1. HBr adsorbed on the Mo(110) surface: rev-vdW-DF2 shortest bond from adsorbate Br to surface Mo 2.72 Å, Br-H bond length within the adsorbate 1.51 Å